Within r2SCAN meta-GGA, Ag substituting for Cd (site 3 of 5) in Cd5Zn2Se7 in R3m (6.67% Ag) is found to have a lattice parameter a of 4.220 Å, a c-axis lattice parameter of 73.27 Å, a ⟨d⟩ from the doped site to its 4 NNs of 2.601 Å and a volumetric strain based on volume per atom of -0.502 %.

Se substituting for Ag in AgAlO2 in P63/mmc (1 in 8) was studied in r2SCAN meta-GGA, where its lattice parameter a equals 2.875 Å, its c-axis lattice parameter equals 12.30 Å, its ⟨d⟩ from the doped site to its 2 NNs equals 2.098 Å and its volumetric strain based on volume per atom equals 0.044 %.

Within r²SCAN+rVV10, Mg_Si in CdI2-type silicon(IV) sulfide (4.17% Mg doping) is found to have a lattice parameter a of 3.287 Å, a c-axis lattice parameter of 5.901 Å, a ⟨d⟩ from the doped site to its 6 NNs of 2.495 Å and a volumetric strain based on volume per atom of 0.505 %.

Ba2Pt6BSb in R-3m was studied in r2SCAN meta-GGA, where its lattice parameter a equals 6.119 Å and its c-axis lattice parameter equals 18.87 Å.

Strontium-site vanadium in rock-salt strontium monoxide in Fm-3m (sublattice concentration 1/16) was studied in DFT (PBEsol), where its lattice parameter a equals 5.078 Å, its ⟨d⟩ from the doped site to its 6 NNs equals 2.351 Å and its volumetric strain based on volume per atom equals -3.245 %.

dilithium sulfate (Li2SO4) in Cmcm was studied in HSE06 hybrid DFT, where its lattice parameter a equals 5.538 Å, its b lattice parameter equals 8.157 Å and its c-axis lattice parameter equals 6.097 Å.

Within r2SCAN meta-GGA, Zr3NbCo8 in R3m is found to have a lattice parameter a of 4.808 Å and a c-axis lattice parameter of 23.57 Å.

Within r2SCAN meta-GGA, Te_P (site 2 of 4) in InAl5P4Sb2 in P1 (sublattice concentration 1/12) is found to have a lattice parameter a of 4.087 Å, a b lattice parameter of 8.219 Å, a c-axis lattice parameter of 9.183 Å, a ⟨d⟩ from the doped site to its 4 NNs of 2.765 Å and a volumetric strain based on volume per atom of 1.754 %.

Within r2SCAN meta-GGA, Si_N (site 1 of 3) in InGa3Al2N6 in C2 (sublattice concentration 1/18) is found to have a lattice parameter a of 10.31 Å, a b lattice parameter of 4.619 Å, a c-axis lattice parameter of 6.435 Å, a ⟨d⟩ from the doped site to its 4 NNs of 2.297 Å and a volumetric strain based on volume per atom of 4.199 %.

Within r2SCAN meta-GGA, Pd_Cu in MgYCu2 in Fm-3m (6.25% Pd doping) is found to have a lattice parameter a of 6.624 Å, a ⟨d⟩ from the doped site to its 8 NNs of 2.879 Å and a volumetric strain based on volume per atom of 0.299 %.

P_Ge in Sn4GeSi3 in Amm2 (sublattice concentration 1/4) was studied in r2SCAN meta-GGA, where its lattice parameter a equals 4.301 Å, its b lattice parameter equals 8.481 Å, its c-axis lattice parameter equals 12.03 Å, its ⟨d⟩ from the doped site to its 4 NNs equals 2.603 Å and its volumetric strain based on volume per atom equals -0.184 %.

BeHg4S2Se3 in Imm2 was studied in r2SCAN meta-GGA, where its lattice parameter a equals 4.090 Å, its b lattice parameter equals 4.092 Å, its c-axis lattice parameter equals 30.40 Å, its crystallographic density D_x equals 7.262 g/cm3, its mean nearest-neighbor separation equals 2.511 Å and its mean separation ⟨d⟩ between beryllium and its 4 closest neighbors equals 2.328 Å.

Se_S in BSF in Amm2 (sublattice concentration 1/8) was studied in r²SCAN+D3(BJ), where its lattice parameter a equals 2.999 Å, its b lattice parameter equals 6.408 Å, its c-axis lattice parameter equals 5.485 Å, its ⟨d⟩ from the doped site to its 2 NNs equals 1.949 Å and its volumetric strain based on volume per atom equals 1.824 %.

In the lab, ZrSi2 (phase not stated) shows a density of 4.88 g/cm³ (orthorhombic). ZrSi2 in P21/m was studied in r2SCAN meta-GGA, where its lattice parameter a equals 3.688 Å, its b lattice parameter equals 3.667 Å, its c-axis lattice parameter equals 7.657 Å, its crystallographic density D_x equals 4.870 g/cm3, its mean nearest-neighbor separation equals 2.571 Å and its mean separation ⟨d⟩ between silicon and its 8 closest neighbors equals 2.708 Å.

Within r2SCAN meta-GGA, Hf_Nb in A15 niobium-three-tin in Pm-3n (sublattice concentration 1/24) is found to have a lattice parameter a of 5.315 Å, a ⟨d⟩ from the doped site to its 14 NNs of 3.110 Å and a volumetric strain based on volume per atom of 0.612 %.

Within r2SCAN meta-GGA, Ce_Ta (3-fold site) in ε-tantalum(III) nitride in P-62m (sublattice concentration 1/18) is found to have a lattice parameter a of 5.235 Å, a c-axis lattice parameter of 2.920 Å, a ⟨d⟩ from the doped site to its 3 NNs of 2.206 Å and a volumetric strain based on volume per atom of 1.690 %.